{"formula": "TiSiC2", "sg": "P3m1", "case": "P3m1 order with 12% unlike pairs", "xc": "PBEsol", "relative energy vs. P63mc ordering [meV/atom]": -56.13}
{"formula": "ZrSiC2", "sg": "P3m1", "case": "12% unlike-species pairs, P3m1 ordering", "xc": "PBE", "relative energy vs. P63mc ordering [meV/atom]": -94.04}
{"formula": "MgZn2O3", "sg": "P3m1", "case": "P3m1 order with 17% unlike pairs", "xc": "rigid-ion Morse (force field)", "relative energy vs. P63mc ordering [meV/atom]": 0.164}